Simulation summary

Formula, Symmetry, Case, Method, Remark, Result, expt.
Hf₂O₈SiZr, "P2, #3", -, PBE, -, mean bond length between the Zr site and its 6 nearest neighbours 2.097 Å, -
O₄SiZr, "P2₁2₁2, #18", -, HSE06@PBE, -, calculated E_g^dir 5.239 eV, -
CGeSn₂, "Pmn2₁, #31", -, PET-MAD-S 1.6 (machine-learned potential), without LO-TO splitting, highest Γ-point phonon frequency 558 cm^-1, -
CaGe₄LaPd₄, "C2/m, #12", +3% uniaxial strain parallel to [010], PET-OMat-S (machine-learned potential), -, V/N 19.8 Å3/atom, -
Ga3AlAs4, Pmm2, -, PBEsol, -, mass per unit volume 4.884 g cm⁻³; mean nearest-neighbour distance 2.453 Å; a 4.011 Å; b-axis lattice constant 8.027 Å; c-axis length 5.659 Å; mean bond length between the As site and its 4 nearest neighbours 2.455 Å, -
AgAlCuNi, "F4̄3m, #216", -, LDA, -, V/N 12.6 Å3/atom, -
FeMnNiPt, "Pmmm, #47", -, MACE-MPA-0 (machine-learned potential), -, ΔE_f -0.20 eV atom⁻¹, -
SrMgF4, Cmc21, +2% biaxial strain in the (001) plane, PBE, -, d_max from Sr to its first coordination shell 2.973 Å; strain component in the direction normal to (001) -1.882 %, -
chalcopyrite CuGaSe₂, "I4̄2d, #122", (001)-plane biaxial strain: -1.6%, LDA, without LO-TO splitting, highest Γ-point phonon frequency 260 cm^-1, "unstrained CuGaSe2 (chalcopyrite, I-42d): highest zone-centre phonon 273 cm⁻¹ (single crystal, E mode, Raman)"
MnNi₆Pt, "Fm3̄m, #225", -, PBE, doubtful, spin polarization near the Fermi level -46.81 %, -
STeTi, "P3̄m1, #164", -, PBE+D3(BJ), -, V/N 22.3 Å3/atom, -
Cs2NaScI6, Fm-3m, -, PBEsol, -, average ε_∞ 4.045; zero-frequency electronic refractive index (directional average) 2.011; double refraction (n_e − n_o) 0.000, -
N₄ScSn₃, "Pm3̄m, #221", -, MACE-MPA-0 (machine-learned potential), -, V/N 14.0 Å3/atom, -
LaIn2BO6, R32, -, SevenNet-l3i5 (machine-learned potential), -, V/N 13.1 Å3/atom, -
Al₂As₃Ga, "P3m1, #156", (0001)-plane biaxial strain: -1.2%, PBEsol, -, strain-induced change in total energy 3.377 meV atom⁻¹; direction-averaged in-plane stress σ_ip (positive for tension) -1.982 GPa, -
θ-Ni2Si, P63/mmc, at 5 GPa, r2SCAN, -, density of electronic states g(E) within roughly 0.2 eV on either side of the Fermi level 0.521 states/eV per atom, -